Calculated properties

The reaction OH* + EtSH → SEt* + H2O (surface group's replacement) on hydroxylated (1̄11) surface of monoclinic HfO₂, bearing 2.3 terminal and 2.3 bridging OH groups per square nanometre (surface supercell of 1.31 nm²) was studied in transition-state theory on rev-vdW-DF2//r2SCAN+rVV10 (remark: not checked against measurements; the barrier may be largely the molecule's release from another site; the products lie above the transition state), where its log₁₀ of the first-order rate constant for reaction from the adsorbed state, in s⁻¹, at 100 °C equals 9.4, its log₁₀ of the first-order rate constant for reaction from the adsorbed state, in s⁻¹, at 200 °C equals 10.2, its log₁₀ of the first-order rate constant for reaction from the adsorbed state, in s⁻¹, at 300 °C equals 10.7 and its log₁₀ of the first-order rate constant for reaction from the adsorbed state, in s⁻¹, at 400 °C equals 11.1. An O atom (bonded to 2 In, 1 Ga and 1 Zn; to 1 In, 1 Ga and 1 Zn without the defect; 3.89 Å from the defect) at interstitial H (charge -1; as a hydroxyl; nearest metals Ga at 2.5 Å, In at 2.7 Å, Ga at 3.2 Å, In at 3.2 Å and Ga at 3.5 Å) in amorphous In-Ga-Zn-O (In:Ga:Zn = 2:2:1) was studied in LAK on r2SCAN geometries (remark: such values missed their lab check; a learned potential made the glass; it may ionize in a larger cell; metals trap two of the electrons, and in HSE06 such forms are almost never as stable as charge +1; includes a lasting rearrangement of the glass), where its C_Q(¹⁷O) equals 3.16 MHz. Within r2SCAN+rVV10 on rescaled r2SCAN geometries, Br bound to the Cu vacancy in copper dialuminide (CuAl₂) (I4/mcm, No. 140) (Br with 6 Al and 2 Cu neighbors, one Al having left its site to become an antisite on the Cu sublattice, including vacancy formation, Br and Cu chemical potentials from gaseous Br₂ and pure Cu) (remark: not checked against measurements) is found to have a solution energy E_sol excluding zero-point energy of 2.41 eV and a solution energy including r2SCAN zero-point energy of 2.42 eV. Within ωB97M-V//ωB97X-D3(BJ), the gas-phase dissociative ionization e⁻ + GeH3(tBu) → GeH2(tBu)⁺ + H + 2 e⁻ (remark: not checked against measurements) is found to have a thermochemical onset at 0 K of 10.50 eV. The band of the antisymmetric Si-N stretch of NH bonded to two Si (one mode per cell) at the reacting site after the step N-H* + SiMe3(NMe2) → N-SiMe3* + HNMe2 on Si(100)-(2×1) surface made up of H–Si–Si–NH₂ dimers with all NH₂ groups on one side of the row (simulation cell of 1.2 nm²) was studied in rev-vdW-DF2 (remark: the product may have lower forms), where its harm. freq. equals 921 1/cm. An O atom (neighbours Ga at 1.90 Å (which has 4 O), Zn at 2.03 Å (4 O), Zn at 2.05 Å (4 O), Zn at 2.08 Å (4 O)) in low-density non-crystalline InGaZnO₄ (mass density 5.53 g/cm³) (sample 3, generated by quenching, no defect introduced, smeared by 1 eV, energy axis anchored to the peak position measured for ZnO) was studied in LAK with a full core hole on r2SCAN geometries (remark: such values missed their lab check; a learned potential made the glass), where its photon energy at which the O K-edge absorption cross section first reaches 0.25 Mb equals 532.23 eV, its spectral centroid E_c of the oxygen K-edge absorption in the range 528 to 548 eV equals 538.54 eV, its energy of the 1st of 2 peaks in the oxygen K-edge X-ray absorption spectrum equals 533.6 eV and its O K-edge absorption peak energy (2nd of 2 peaks) equals 539.5 eV. Within rev-vdW-DF2, an ordered monolayer of the alcohol C12H26O (R-OH → RO* + ½ H2, R = dodecyl) on clean molybdenum (110) surface (3.58 molecules per square nanometre, with 1 in the computational cell) (remark: not checked against measurements) is found to have a grafting energy per molecule from the vapour onto the ungrafted surface (favourable when negative) of -2.66 eV, a reaction energy per unit area relative to the uncoated surface and gas-phase molecules (negative = favorable) of -9.5 eV/nm² and a bare-surface work function Φ_0 of 4.86 eV. the gas-phase reaction B(vinyl)3 → BH(vinyl)2 + C2H2 was studied in r2SCAN-D4//PBE0-D3(BJ) (remark: not checked against measurements), where its ΔH(298 K) of reaction equals 202.1 kJ/mol. Ti/GaSe monolayer with one upper-face Se monovacancy (one Ti atom, no substrate) (where the adatom comes to rest after approaching the upper face) was studied in r2SCAN+rVV10, where its Ti Bader charge equals 1.10 e, its site-projected moment of Ti (Hirshfeld scheme) equals 1.70 μ_B, its total magnetic moment equals 2 μ_B, its nearest-neighbour Ti–Ga distance equals 2.56 Å and its nearest-neighbour Ti–Se distance equals 2.67 Å. Within r2SCAN ΔSCF, an O atom (neighbours In at 2.03 Å (which has 4 O), In at 2.15 Å (5 O), In at 2.36 Å (6 O); 1.37 Å from the defect) at an O vacancy (charge +2; the missing O was bonded to 3 In; nearest metals In at 2.1 Å, In at 2.3 Å, In at 2.5 Å, In at 2.9 Å and In at 3.4 Å) in amorphous In-Ga-Zn-O (In:Ga:Zn = 10:1:1) (remark: not checked against measurements; a learned potential made the glass; without the cell's charged background, about 0.2 eV higher per unit of positive charge) is found to have an O 1s core-level binding energy shift relative to the O average in the defect-free film of 0.28 eV. Within rev-vdW-DF2 on r2SCAN+rVV10 geometries, one N2 molecule in methylated silica glass (SiCOH) with three Si atoms per methyl group (simulation cell Si₃₀C₁₀O₅₅H₃₀) (most stable location in one simulation box, center-to-nearest-atom distance in undisturbed glass: 2.64 Å, shortest contact: N···H 2.83 Å) (remark: not checked against measurements; the glass is a bond-switching model) is found to have a ΔE_sol (free gas → dissolved state, negative if exothermic) of -0.22 eV. the sublimation Ga2(OSiMe3)2Cl4(s) → Ga2(OSiMe3)2Cl4(g) (molecular crystal, space group P21/c, Z = 2 in the primitive cell, hypothetical structure based on the Al analogue) was studied in PBE0-D4//rev-vdW-DF2 (remark: the same calculation in rev-vdW-DF2 missed its lab check on differences between like compounds), where its energy of sublimation in the static-lattice approximation equals 110.2 kJ/mol, its Δ_subH at 298 K equals 105.6 kJ/mol and its change in D4 dispersion energy on sublimation (static, gas minus crystal) equals 115.8 kJ/mol. substitutional N at the O site in a-InGaZnO with In:Ga:Zn = 2:1:2 (O site with Ga–O = 1.90 Å and Zn–O = 2.05, 2.05, 2.05 Å before defect formation) was studied in DD-PBE0 (remark: a learned potential made the glass; not checked against measurements, and a related check on crystals missed; one site in one model), where its energy change on filling the oxygen vacancy from ½N₂ (charge 0 before and -1 after, Fermi level at the conduction band edge, negative if favourable) equals -0.47 eV and its energy change on filling the oxygen vacancy from ½N₂ (charge +2 before and -1 after, Fermi level at the conduction band edge, negative if favourable) equals -0.26 eV. Within rev-vdW-DF2, the reaction CH3N(CH)CH2* → CH3N(CH)CH* + H* on Ir(111) (remark: this method missed its lab check) is found to have an E_TS − E_IS, with the adsorbed reactant as initial state of 0.54 eV. A C atom (in a molecule with no bond to the surface; bonded to 3 H and C) of intact adsorbed BuNH2 on low-cristobalite SiO₂ (101) facet terminated by single silanols at 4.9/nm² (at a coverage of 0.61/nm²) was studied in PBEsol ΔSCF on r2SCAN+rVV10 geometries (remark: its lab check passed, but had no case like this), where its BE(C 1s) relative to E_vac of the surface prior to adsorption (single-line experimental calibration) equals 290.24 eV. Within r2SCAN + defect scattering theory, off-center O on Ni's site in Ni2Al3 (P-3m1) (remark: not checked against measurements; another form has nearly the same energy) is found to have an average residual resistivity per at.% over crystal directions, dilute limit of 23.4 μΩ cm per at.%, an a-axis residual resistivity per atomic percent in the dilute limit of 20.0 μΩ cm per at.% and an out-of-plane (c-axis) residual resistivity per at.%, dilute limit of 30.2 μΩ cm per at.%. Within HISS, In-site Li in bixbyite indium oxide (Ia3̄, No. 206) (In sublattice position coordinated by 6 O atoms, mean separation 2.19 Å, total spin magnetization 1 μB (charge state +1), 0 μB (charge state 0)) (remark: the same atoms are lower as another defect) is found to have a mass-weighted lattice relaxation ΔQ between the +1 and 0 charge states of 3.36 amu^½ Å and a largest shift in atomic position between the relaxed +1 and 0 charge states of 0.37 Å. Within RPBE//rev-vdW-DF2, the reaction Mo((CH3)3CN)(NH2)* → Mo((CH3)3CNH)(NH)* on Mo/N-terminated β-Mo2N(001) (remark: this method puts whole depositions too far uphill; the program warned about an electronic state) is found to have an energy of reaction with all species adsorbed separately of 0.43 eV. Within B3LYP-D4/C-PCM with no outer waters, aqueous-phase [Sb(HPO₄)(OH)₂(H₂O)]− (seesaw, singlet, ligand bound by 1 phosphoryl O, protonated at phosphoryl O; ligand, in any protonation state: phosphate) is found to have a bond length from Sb to the ligand's phosphoryl O of 2.096 Å, a smallest Sb–O bond length to a hydroxido ligand of 1.996 Å, a longest Sb–O(hydroxo) distance of 2.045 Å and a Sb–OH₂ distance of 2.617 Å. Within PBE0-D3(BJ), the gas-phase reaction Te(iPr)2 + NH3 → Te(iPr)(NH2) + C3H8 (remark: not checked against measurements) is found to have a ΔH(298 K) of reaction of 22.6 kJ/mol and an entropy change of the reaction at 298 K and 1 bar of 27 J/(mol K). the surface step SiH₃OC(CH₃)(CHC(CH₃)(O))* → acac* + SiH₃* on the Ni/Si-terminated NiSi(111) surface (acac: acetylacetonate) was studied in harmonic transition-state theory on optB88-vdW//rev-vdW-DF2 (remark: the same calculation in rev-vdW-DF2 missed its lab check on barriers), where its log10(k_rev/s⁻¹) at 300 °C, per site at unit coverages equals 1.8 and its log10 of the reactive sticking coefficient at 300 °C equals 0.0. Shear displacement of 1/2[11̄0] across the (111) slip plane in titanium carbide (TiC) (Fm3̄m, No. 225) was studied in PBEsol on r2SCAN geometries (remark: not checked against measurements), where its unstable stacking fault energy γ_usf with in-plane relaxation also allowed equals 2938 mJ/m². Within HSE06 ΔSCF on r2SCAN+rVV10 geometries, a surface Al atom (bonded to 5 O, and to F of the adsorbate; 5.5 Å below the adsorbate-free surface's top heavy atom) beside reacted HF (split into F (on Al) and H (on O)) on amorphous Al₂O₃ bearing 7.2 fluorine atoms per square nanometer (at a coverage of 0.90/nm²) (remark: its lab check passed, but had no case like this; one small patch, and a learned potential made the glass; the surface is metastable, as it has a lower form; its calibration, in a metal, may not carry over; other products may be lower) is found to have a BE(Al 2p3/2) relative to E_vac of the surface prior to adsorption (single-line experimental calibration) of 81.19 eV. Within ωB97M-V//ωB97X-D3(BJ), the gas-phase addition pathway from WO₂Cl₂ + HI to WO(OH)Cl₂I (remark: not checked against measurements; part of the path wasn't followed, so the barrier may be higher) is found to have an enthalpic barrier at 298 K from infinitely separated reactants along the singlet reaction path of 47.8 kJ/mol.